Crystal	Space group	Case	Functional	Antiferromagnetic ordering temperature T_N by total-energy mapping [K]	lab value
Ac$_2$NiO$_4$	I4/mmm	transition: Néel	r²SCAN+U fit to orders, Monte Carlo	173	-
Fe$_2$O(PO$_4$)	I4$_1$md	transition: Néel	r²SCAN+U fit to orders, Monte Carlo	283	Fe2O(PO4) (α, Pnma): Néel temperature = 218 K (magnetic measurements)
SrCaTc$_2$O$_6$	Pmc2$_1$	transition: Néel	r²SCAN fit to orders, Monte Carlo	741	-
Fe$_2$OCl$_4$	Cmc2$_1$	transition: Néel	r²SCAN+U+rVV10 fit to orders, Monte Carlo	298	-